Calculated properties

r2SCAN shifted to the HSE06 gap run on Pb3TeO4I2 (space group Amm2) finished: index of refraction for a-polarized light (589 nm) = 2.65, index of refraction for b-polarized light (589 nm) = 2.64, index of refraction along c at a wavelength of 589 nm = 2.49
r2SCAN+rVV10 shifted to the HSE06 gap run on cesium silver aluminum arsenide (Cs2AgAlAs2) (space group Ibam) finished: index of refraction for a-polarized light (589 nm) = 3.53, index of refraction for b-polarized light (589 nm) = 3.02, index of refraction along c at a wavelength of 589 nm = 3.55
r2SCAN+rVV10 shifted to the HSE06 gap run on TmOCl (space group R-3m) finished: ordinary refractive index at 589 nm = 1.88, index of refraction along c at a wavelength of 589 nm = 1.86
r2SCAN+rVV10 shifted to the HSE06 gap run on C6H6N4O8 (space group P-1) finished: 589 nm refractive index for polarization 50° off the c-axis = 1.65, real part of the refractive index at 589 nm with the electric field 48° off the a axis = 1.75, refractive index at 589 nm for light polarized at 42° to b = 1.79
r2SCAN+U shifted to the HSE06 gap run on bismuth manganese fluoride (Bi2MnF8) (space group C2/m) finished: real part of the refractive index at 589 nm with the electric field 55° off the a axis = 1.83, refractive index at 589 nm for light polarized at 7° to b = 1.85, 589 nm refractive index for polarization 35° off the c-axis = 1.85
r2SCAN+rVV10 shifted to the HSE06 gap run on SrSc2Se4 (space group Pnma) finished: index of refraction for a-polarized light (589 nm) = 2.94, index of refraction for b-polarized light (589 nm) = 3.06, index of refraction along c at a wavelength of 589 nm = 3.03
r2SCAN+rVV10 shifted to the HSE06 gap run on cesium sodium selenide (CsNaSe) (space group P4/nmm) finished: ordinary refractive index at 589 nm = 2.08, index of refraction along c at a wavelength of 589 nm = 2.09
r2SCAN+rVV10 shifted to the HSE06 gap run on Zn2IBr3 (space group Pmm2) finished: index of refraction for a-polarized light (589 nm) = 1.99, index of refraction for b-polarized light (589 nm) = 2.04, index of refraction along c at a wavelength of 589 nm = 2.02
r2SCAN+rVV10 shifted to the HSE06 gap run on C16H12I2N4 (space group P21/c) finished: real part of the refractive index at 589 nm with the electric field 49° off the a axis = 1.85, index of refraction for b-polarized light (589 nm) = 1.90, 589 nm refractive index for polarization 36° off the c-axis = 2.61
r2SCAN shifted to the HSE06 gap run on GaBa2HP4O14 (space group P-1) finished: real part of the refractive index at 589 nm with the electric field 37° off the a axis = 1.65, 589 nm refractive index for polarization 32° off the c-axis = 1.67, refractive index at 589 nm for light polarized at 50° to b = 1.69
r2SCAN shifted to the HSE06 gap run on Sr2ZnNpS5 (space group Cmc21) finished: index of refraction for a-polarized light (589 nm) = 2.48, index of refraction for b-polarized light (589 nm) = 2.43, index of refraction along c at a wavelength of 589 nm = 2.35
r2SCAN shifted to the HSE06 gap run on potassium sodium neptunium oxide (KNaNpO3) (space group P21/m) finished: real part of the refractive index at 589 nm with the electric field 33° off the a axis = 1.77, 589 nm refractive index for polarization 31° off the c-axis = 1.94, index of refraction for b-polarized light (589 nm) = 1.99
r2SCAN+rVV10 shifted to the HSE06 gap run on C13H12N2O4S2 (space group P-1) finished: 589 nm refractive index for polarization 33° off the c-axis = 1.64, real part of the refractive index at 589 nm with the electric field 58° off the a axis = 1.91, refractive index at 589 nm for light polarized at 19° to b = 2.03
r2SCAN+rVV10 shifted to the HSE06 gap run on potassium sodium strontium bromide (KNaSrBr4) (space group Imma) finished: index of refraction for a-polarized light (589 nm) = 1.68, index of refraction for b-polarized light (589 nm) = 1.70, index of refraction along c at a wavelength of 589 nm = 1.70
r2SCAN+rVV10 shifted to the HSE06 gap run on Ag2GeF8 (space group C2/m) finished: index of refraction for b-polarized light (589 nm) = 1.77, real part of the refractive index at 589 nm with the electric field 41° off the a axis = 1.88, 589 nm refractive index for polarization 33° off the c-axis = 2.09
r2SCAN+rVV10 shifted to the HSE06 gap run on CsAs4O6I (space group P6/mmm) finished: ordinary refractive index at 589 nm = 2.16, index of refraction along c at a wavelength of 589 nm = 1.98
r2SCAN shifted to the HSE06 gap + SOC run on Bi(TeO3)F (space group P21/m) finished: index of refraction for a-polarized light (589 nm) = 1.88, index of refraction along c at a wavelength of 589 nm = 2.06, index of refraction for b-polarized light (589 nm) = 2.10
r2SCAN+U shifted to the HSE06 gap run on yttrium manganese protactinium oxide (YMnPaO6) (space group P312) finished: ordinary refractive index at 589 nm = 2.37, index of refraction along c at a wavelength of 589 nm = 2.36
r2SCAN+rVV10 shifted to the HSE06 gap run on Tl3Tm2ScTe6 (space group C2/m) finished: index of refraction for b-polarized light (589 nm) = 3.57, real part of the refractive index at 589 nm with the electric field 4° off the a axis = 3.58, refractive index at 589 nm nearly normal to the ab plane = 3.63
r2SCAN+U+rVV10 shifted to the HSE06 gap run on Ti3Br7Cl (space group Cm) finished: real part of the refractive index at 589 nm with the electric field 18° off the a axis = 1.83, index of refraction for b-polarized light (589 nm) = 2.01, 589 nm refractive index for polarization 18° off the c-axis = 2.17
r2SCAN+rVV10 shifted to the HSE06 gap run on RbScIn2Cl6 (space group R-3) finished: ordinary refractive index at 589 nm = 1.93, index of refraction along c at a wavelength of 589 nm = 1.96
r2SCAN+rVV10 shifted to the HSE06 gap run on Zn4AsPI2 (space group I-4) finished: ordinary refractive index at 589 nm = 2.77, index of refraction along c at a wavelength of 589 nm = 2.76
r2SCAN shifted to the HSE06 gap run on CdNiIO6 (space group P-31c) finished: ordinary refractive index at 589 nm = 2.35, index of refraction along c at a wavelength of 589 nm = 2.09
r2SCAN+rVV10 shifted to the HSE06 gap run on potassium actinium scandium telluride (K2AcScTe4) (space group P2/m) finished: refractive index n for 589 nm light polarised normal to (001) = 2.61, index of refraction for b-polarized light (589 nm) = 3.00, index of refraction for a-polarized light (589 nm) = 3.02
r2SCAN+U shifted to the HSE06 gap run on LiGaV4O8 (space group I-4) finished: ordinary refractive index at 589 nm = 2.23, index of refraction along c at a wavelength of 589 nm = 2.40
r2SCAN shifted to the HSE06 gap run on CsV2O13I3 (space group Ima2) finished: index of refraction for a-polarized light (589 nm) = 2.56, index of refraction for b-polarized light (589 nm) = 2.15, index of refraction along c at a wavelength of 589 nm = 2.17
r2SCAN shifted to the HSE06 gap run on barium lanthanum copper sulfide (BaLaCuS3) (space group Pnma) finished: index of refraction for a-polarized light (589 nm) = 2.59, index of refraction for b-polarized light (589 nm) = 2.70, index of refraction along c at a wavelength of 589 nm = 2.72
r2SCAN shifted to the HSE06 gap + SOC run on Na4PbSi2Se6 (space group C2) finished: refractive index n for 589 nm light polarised normal to (001) = 2.58, index of refraction for b-polarized light (589 nm) = 2.76, index of refraction for a-polarized light (589 nm) = 2.77
r2SCAN+U shifted to the HSE06 gap run on Co2BaSi2O7 (space group C2/c) finished: index of refraction for a-polarized light (589 nm) = 1.73, index of refraction for b-polarized light (589 nm) = 1.74, index of refraction along c at a wavelength of 589 nm = 1.76
r2SCAN+rVV10 shifted to the HSE06 gap run on NbKH2Cl8 (space group P-1) finished: 589 nm refractive index for polarization 34° off the c-axis = 1.94, refractive index at 589 nm for light polarized at 47° to b = 2.01, real part of the refractive index at 589 nm with the electric field 34° off the a axis = 2.05
r2SCAN+rVV10 shifted to the HSE06 gap run on TcK2Br5Cl (space group I4mm) finished: ordinary refractive index at 589 nm = 2.23, index of refraction along c at a wavelength of 589 nm = 2.16
r2SCAN+U+rVV10 shifted to the HSE06 gap run on sodium chromium chloride (NaCrCl4) (space group C2/c) finished: real part of the refractive index at 589 nm with the electric field 45° off the a axis = 1.83, index of refraction for b-polarized light (589 nm) = 1.87, 589 nm refractive index for polarization 16° off the c-axis = 1.90